DFT results

Formula	Symmetry	System	Theory	Remark	Result
adsorbed C₂H₄ on Si-terminated IrSi(011), with lattice axes ordered b < a < c	-	1.57 nm² cell	r²SCAN+rVV10//rev-vdW-DF2	not checked against measurements; lies above a mixture of thinner and denser layers in rev-vdW-DF2	mean adsorption energy per adsorbate (negative if bound) (1.9 per nm²) -1.47 eV; mean adsorption energy per adsorbate (negative if bound) (2.5 per nm²) -1.49 eV; mean adsorption energy per adsorbate (negative if bound) (3.8 per nm²) -1.51 eV
Hf₀.₅Zr₀.₅O₂ (polar orthorhombic Pca2₁) doped with Y on 6.25% of the cation sublattice and charge-balanced by vacancies on 1.56% of O sites	-	clamped to the polar phase's (001) plane at 0% biaxial strain, in its own lowest orientation, one quasi-random Hf15Zr15Y2O63 cell	HSE06 on r²SCAN+rVV10 geometries	not checked against measurements	energy relative to the polar Pca21 film 0.0 meV per formula unit
dimerized Si(100) (2×1) with a monolayer of F, one on each dimer atom	-	C atom (bonded to H and 2 C; one of 3 alike) of intact adsorbed pyridine, coverage 0.85 per nm²	r²SCAN ΔSCF on r²SCAN+rVV10 geometries	at best metastable, as a reacted form is lower; less sure, as electrons probably drifted into a level that the hole pulls down	core-level C 1s binding energy (from the vacuum level of the adsorbate-free surface, calibrated to one measured line) 291.70 eV
4H-SiC	P63mc	vacancy of C next to a vacancy of Si, 4H polytype, charge -1, spin 1/2, on the quasi-cubic site of C and the quasi-cubic site of Si, about Cs symmetry, nucleus: Si with 4 C at 1.84 to 1.90 Å, 1.84 Å from the atom with the most spin	r²SCAN on HSE06 geometries	the isotropic part lacks core polarization	isotropic ²⁹Si hyperfine coupling a 27.9 MHz; axial ²⁹Si hyperfine coupling b (A∥ = a + 2b) 0.81 MHz
B in place of one Ti atom 4.5 Å below the Si-terminated C49-TiSi2(021) surface	-	axes a < c < b, B relaxes off the site	r²SCAN+rVV10 on rescaled rev-vdW-DF2 geometries	the same calculation in rev-vdW-DF2 missed its lab check on pure metals; the real surface would probably be partly covered by its own adatoms; a host atom moved far off its site	substitution energy (B taken from gaseous BH3 minus 3/2 H2, Ti returned to solid Ti) 3.36 eV
tantalum disilicide	P6₂22, #180	Ta self-interstitial	RPBE	the same calculation in r2SCAN missed its lab check on diffusion in compounds; a lower path may exist	migration barrier (in the basal plane) 0.69 eV; activation energy of diffusion, formation plus migration (in the basal plane, stoichiometric crystal at 300 °C) 7.30 eV; migration barrier (along c) 0.75 eV; activation energy of diffusion, formation plus migration (along c, stoichiometric crystal at 300 °C) 7.36 eV
argutite (germanium(IV) oxide)	-	Al substitutional on Ge, in its lowest form at each charge	r²SCAN	not checked against measurements	relaxation volume (charge -1, Fermi level at the valence band top) -0.1 Å³; relaxation volume (charge -1, Fermi level at the conduction band bottom) -8.4 Å³; slope of the formation energy with tensile biaxial strain in the (001) plane (charge -1, Fermi level at the valence band top) -3 meV/%; slope of the formation energy with tensile strain under uniaxial stress along [100] (charge -1, Fermi level at the valence band top) -1 meV/%
Cu–Mo pair (neutral atoms, isolated)	-	lowest electronic state found, relative to the separate atoms	scalar-relativistic LDA	not checked against measurements	interaction energy (2.2 Å apart) -2.317 eV
amorphous In-Zn mixed oxide with a molar In-to-Zn ratio of 5:1	-	O atom (bonded to 3 In; to 4 In without the defect; 2.77 Å from the defect) at interstitial H (charge -1; as a hydroxyl; nearest metals In at 2.4 Å, In at 2.6 Å, In at 2.6 Å, In at 2.9 Å and In at 3.0 Å)	LAK on r²SCAN geometries	such values missed their lab check; a learned potential made the glass; it may ionize in a larger cell; metals trap two of the electrons, and in HSE06 such forms are almost never as stable as charge +1; includes a lasting rearrangement of the glass; the sign means little, as η is near 1	quadrupole coupling C_Q of ¹⁷O 3.92 MHz
ordered Mg₀.₁₂₅Zn₀.₈₇₅Se	F4̄3m, #216	Ti substitutional on Mg, an ordered alloy, with the pure elements as reservoirs	rev-vdW-DF2 with HSE06 band edges	not checked against measurements	formation energy with Fermi level in mid gap 1.14 eV; most stable charge with Fermi level in mid gap 1 e
tetragonal zirconium(IV) oxide	-	Co interstitial defect	r²SCAN	a lower state may be missing	unpaired electrons (charge 0) 1; unpaired electrons (charge -1) 0.0; local moment on the Co atom (charge +7, in its PAW sphere) 1.36 μB; local moment on the Co atom (charge +6, in its PAW sphere) 0.85 μB; local moment on the Co atom (charge +2, in its PAW sphere) 2.50 μB; local moment on the Co atom (charge +1, in its PAW sphere) 1.87 μB
adsorbed Ru(CH₂CHCHCH) on Ru(0001) with preadsorbed O at 11.8 atoms/nm²	-	1.02 nm² cell	rev-vdW-DF2	this method missed its lab check on clean surfaces; it binds differently on the clean surface	change in adsorption energy from the clean surface (positive if weaker) 1.47 eV
one Mo atom replacing one Al atom 4.0 Å under the Al-terminated (110) face of Al₃Ti	-	-	rev-vdW-DF2	-	height of Mo above the clean surface's top atoms -3.95 Å; displacement of Mo from the lattice site 0.02 Å; distance from Mo to the nearest Ti 2.71 Å; distance from Mo to the nearest Al 2.83 Å; Bader charge of Mo -0.98 e; largest displacement of a host atom 0.07 Å
Al₀.₆₇Sc₀.₃₃N in the flat-layer P6_3/mmc-type hexagonal structure (planarity imposed), 8.33% of cation sites occupied by La	-	clamped to the wurtzite phase's (0001) plane at +2% biaxial strain, one quasi-random Al28Sc16La4N48 cell	r²SCAN+rVV10	-	mean Bader charge of Al 2.50 e; mean Bader charge of Sc 1.86 e; mean Bader charge of La 1.74 e; mean Bader charge of N -2.23 e
Si–O bond cleavage in Si(OH)₃-OTi(OH)₃ (titanium silicate cluster model) by HF₂⁻ in aqueous solution	-	3 further explicit waters, etchant at 1 mol/L, associative path	ωB97M-V/C-PCM//B3LYP-D4	this method missed its lab check; the metal has fewer neighbors than in many solids, so may react far more easily than its film; the metal may hold too few waters; forms with a further bridge, which can be much lower, were left out	Gibbs energy barrier at 25 °C (largest rise from the reactants or any minimum reached first) 49.7 kJ/mol; log10 of the Eyring rate per bond in s⁻¹ (25 °C, 1 mol/L of etchant) 4.1
gas-phase reaction Ir(acac)(cod) → Ir(acac) + cod	-	acac: acetylacetonato, cod: 1,5-cyclooctadiene	PBE0-D3(BJ)	-	shortest Ir-C distance to the leaving ligand in the reactant 2.080 Å; longest Ir-C distance to the leaving ligand in the reactant 2.093 Å; total Wiberg-Mayer bond order to the leaving ligand 2.37; Bader charge on the leaving ligand in the reactant -0.17 e; electronic dissociation energy to unrelaxed fragments 676 kJ/mol
gas-phase dissociation LaCl2(OMe) → LaCl(OMe) + Cl	-	-	CCSD(T)//ωB97X-D3(BJ)	not checked against measurements	bond dissociation energy at 0 K 5.27 eV
YF₃ bulk phase	Pnma	etch reaction YF3(s) + 2 HNMe2(g) → YF(NMe2)2(g) + 2 HF(g)	RPBE//r²SCAN+rVV10	only r2SCAN+rVV10 has a lab check's verdict	overall reaction energy per atom removed 5.52 eV
Si–C bond-breaking reaction between H2O and the organosilicate low-k model compound SiF₃-CH₃ in the aqueous phase	-	4 further explicit waters, in pure water, an alternative to the lowest path found, associative path	r²SCAN-D4/SMD//B3LYP-D4	this method missed its lab check	Gibbs energy barrier at 25 °C (largest rise from the reactants or any minimum reached first) 134.2 kJ/mol
monoclinic hafnium(IV) oxide	P2₁/c, #14	As substitutional on O, on the O site with 3 Hf neighbours at a mean 2.08 Å, net spin 0 μB at charge +5 and 1 μB at charge +4, in a metastable form at charge +4	HISS	it has rearranged away from the named sites; one charge is never the lowest (negative U); this method missed its lab check	transition level above valence band (+5/+4) 3.40 eV; transition level below conduction band (+5/+4) 3.18 eV
Rh(111) (clean surface)	-	N atom (bonded to H and 2 Si) of intact adsorbed SiMe3(NHSiMe3), coverage 1.01 per nm²	PBEsol ΔSCF on r²SCAN+rVV10 geometries	its lab check passed, but had no case like this; at best metastable, as a reacted form is lower	core-level N 1s binding energy (from the Fermi level, calibrated to one measured line) 397.20 eV
Si4O5N2 on Si(001)	-	Si dangling bond (backed by three Si, a model of the Pb1 centre) near the interface, 1.0 Å into the Si from interface 2, total charge 0, reaction: Si-H + H′2 → Si-H′ + HH′	r²SCAN + transition-state theory with a kT/h prefactor	one path at one site in one model; an end point may not be fully relaxed; the same calculation in HSE06 missed its lab check	log10 of the zero-point-corrected forward rate per second (at 125 °C) -26.7; log10 of the zero-point-corrected forward rate per second (at 400 °C) -10.3; log10 of the zero-point-corrected reverse rate per second (at 125 °C) -26.7; log10 of the zero-point-corrected reverse rate per second (at 400 °C) -10.3
As substituting for Si at the Σ11 (113)[1-10] symmetric tilt grain boundary in fluorite CoSi2	-	one solute atom per 0.94 nm²	r²SCAN	not checked against measurements	segregation energy from a substitutional site in bulk CoSi2 (negative if bound) (most stable site) -0.14 eV
amorphous In-Ga-Zn oxide (In:Ga:Zn = 1:3:6)	-	O atom (bonded to 1 Ga and 2 Zn; 3.00 Å from the defect) at an O vacancy (charge 0; the missing O was bonded to 2 Ga and 2 Zn; nearest metals Ga at 1.4 Å, Ga at 1.6 Å, Zn at 2.1 Å, Zn at 2.5 Å and Zn at 3.3 Å)	r²SCAN	such values missed their lab check; a learned potential made the glass	quadrupole coupling C_Q of ¹⁷O 4.49 MHz; field-gradient asymmetry η 0.80